First-principles data

* the reaction Ir(EtCp)(cod)* → Ir(EtCp)* + cod* on Ir(111) precovered with 5.6 CO per nm², 1.61 nm² cell, cod: 1,5-cyclooctadiene: harmonic transition-state theory on RPBE//rev-vdW-DF2 (remark: the barrier may be too high, as the path starts above the reactants' lowest state; DFT didn't follow the whole path; may be too fast, as any rise to the separated fragments isn't counted; the reactant is unbound in this method, so this means little) log10 of the rate constant of the forward reaction in s⁻¹ at 200 °C -24.5, log10 of the rate constant of the forward reaction in s⁻¹ at 300 °C -18.0, log10 of the rate constant of the forward reaction in s⁻¹ at 400 °C -13.4
* N_O near the a-Al₂O₃/a-InGaZn₄O₇ interface, at a depth of 0.3 Å in amorphous Al₂O₃ from interface 1, with 1 Al, 1 Ga and 2 Zn nearest neighbors: DFT-HSE06 (remark: one site in one model; the glass itself may hold the carrier; includes a wider rearrangement of the stack; not converged with the cell's size; an unsure charge correction; this method missed its lab check; includes rebonding) Franck–Condon (vertical) transition level from charge +4 to +5, above E_v of a-InGaZn₄O₇ -0.50 eV, E_rel (q: +4 → +5, after the vertical transition) 1.33 eV, ΔQ (+5/+4) 10.0 amu^½ Å